{"compound": "In3Ga2P2Sb3", "space_group": "C2", "system": "neutral P vacancy, 30-atom cell", "method": "DFT-r2SCAN", "mean outward shift of the defect site's first shell of neighbours [Å]": -0.312, "largest shift of a host atom [Å]": 0.570}
{"compound": "AgScTe2", "space_group": "R3m, No. 160", "system": "neutral silver-on-tellurium antisite defect (Ag_Te) (4-fold site), 28-atom simulation cell", "method": "DFT-r2SCAN", "mean outward shift of the defect site's first shell of neighbours [Å]": 0.050, "largest shift of a host atom [Å]": 0.209}
{"compound": "laitakarite (Bi4Se2S)", "system": "neutral selenium-on-bismuth antisite defect (Se_Bi) (6-fold site), 28-atom simulation cell", "method": "r2SCAN+D3(BJ)", "mean outward shift of the defect site's first shell of neighbours [Å]": 0.134, "largest shift of a host atom [Å]": 0.150}
{"compound": "Ti3N", "space_group": "R-3c, No. 167", "system": "neutral titanium monovacancy (V_Ti), 32-atom simulation cell", "method": "DFT-r2SCAN", "mean outward shift of the defect site's first shell of neighbours [Å]": -0.005, "largest shift of a host atom [Å]": 0.125}
{"compound": "GaRuSr2N", "space_group": "P4/mmm, No. 123", "system": "neutral nitrogen-on-gallium antisite defect (N_Ga), 30-atom simulation cell", "method": "DFT-r2SCAN", "mean outward shift of the defect site's first shell of neighbours [Å]": -0.266, "largest shift of a host atom [Å]": 0.267}
{"compound": "Cu3Cr4YO12", "space_group": "Im-3, No. 204", "system": "neutral yttrium-on-copper antisite defect (Y_Cu), 40-atom simulation cell", "method": "DFT-r2SCAN", "remark": "doubtful", "mean outward shift of the defect site's first shell of neighbours [Å]": 0.170, "largest shift of a host atom [Å]": 0.177}
{"compound": "Rh2NiAl3", "space_group": "P4/mmm", "system": "neutral Al vacancy (14-fold site), 24-atom cell", "method": "DFT-r2SCAN", "mean outward shift of the defect site's first shell of neighbours [Å]": -0.013, "largest shift of a host atom [Å]": 0.068}
{"compound": "Ga2In2STe5", "space_group": "Cm, No. 8", "system": "neutral gallium monovacancy (V_Ga) (site 2 of 2), 30-atom simulation cell", "method": "DFT-r2SCAN", "mean outward shift of the defect site's first shell of neighbours [Å]": -0.006, "largest shift of a host atom [Å]": 0.979}